Within DFT (r2SCAN), Heusler Cu2HfAl [Fm-3m] is found to have a closest Cu–Al contact distance of 2.67 Å and a closest Cu–Hf contact distance of 2.67 Å.
Within DFT (r2SCAN), CrRh₅Zn₄ [P4/mmm] is found to have a closest Rh–Zn contact distance of 2.56 Å and a closest Cr–Rh contact distance of 2.59 Å.
Within DFT (r2SCAN), AgPd₁₂Y₃ [P4/mmm] is found to have a closest Pd–Ag contact distance of 2.81 Å, a Pd–Pd nearest-neighbor distance of 2.81 Å and a closest Y–Pd contact distance of 2.88 Å.
Within DFT (r2SCAN), Si₅Sr₄Zn₃ [P-6m2] is found to have a Si–Si nearest-neighbor distance of 2.44 Å, a closest Zn–Si contact distance of 2.44 Å, a closest Sr–Zn contact distance of 3.32 Å and a closest Sr–Si contact distance of 3.33 Å.
Within DFT (r2SCAN), Cs₃Cu₂F₇ [I4/mmm] is found to have a closest Cu–F contact distance of 1.89 Å and a closest Cs–F contact distance of 2.96 Å.
Within r2SCAN+U, BaCr₄Mn₃O₁₂ [Im-3] is found to have a closest Mn–O contact distance of 1.93 Å, a closest Cr–O contact distance of 1.98 Å and a closest Ba–O contact distance of 2.71 Å.
Nb5PdAu4 [P4/mmm] was studied in DFT (r2SCAN), where its Au–Au nearest-neighbor distance equals 2.85 Å, its Nb–Nb nearest-neighbor distance equals 2.85 Å and its closest Nb–Pd contact distance equals 2.85 Å.
PSTi [Immm] was studied in DFT (r2SCAN), where its P–P nearest-neighbor distance equals 2.23 Å and its closest Ti–S contact distance equals 2.47 Å.
Within r2SCAN+rVV10, La3GaTe2 [Fddd] is found to have a closest La–Ga contact distance of 3.09 Å and a closest La–Te contact distance of 3.22 Å.
Within r2SCAN+rVV10, BrCs₂I₅Pb₂ [Amm2] is found to have a closest Pb–Br contact distance of 2.97 Å, a closest Pb–I contact distance of 3.17 Å, a closest Cs–Br contact distance of 3.73 Å and a closest Cs–I contact distance of 3.89 Å.
F₅Fr₂MoO [I4mm] was studied in r2SCAN+U, where its closest Mo–O contact distance equals 1.70 Å, its closest Mo–F contact distance equals 1.97 Å and its closest Fr–F contact distance equals 3.25 Å.
Within DFT (r2SCAN), Ba₂O₁₈Pt₇ [P-1] is found to have a closest Pt–O contact distance of 1.93 Å and a closest Ba–O contact distance of 2.73 Å.
BaCe₂FeS₅ [I4/mcm] was studied in DFT (r2SCAN), where its closest Fe–S contact distance equals 2.27 Å, its closest Ce–S contact distance equals 2.81 Å and its closest Ba–S contact distance equals 3.39 Å.
F₇K₂Pu [C2/c] was studied in DFT (r2SCAN), where its closest Pu–F contact distance equals 2.13 Å and its closest K–F contact distance equals 2.65 Å.
Within DFT (r2SCAN), NaAgS₂O₃·H₂O [Pc] is found to have a closest H–O contact distance of 0.97 Å, a closest S–O contact distance of 1.46 Å, a S–S nearest-neighbor distance of 2.07 Å, a closest Na–O contact distance of 2.30 Å and a closest Ag–S contact distance of 2.50 Å.
Within r2SCAN+rVV10, BiPu₂S₆Tl₃ [C2/m] is found to have a closest Pu–S contact distance of 2.80 Å, a closest Bi–S contact distance of 2.83 Å and a closest Tl–S contact distance of 3.19 Å.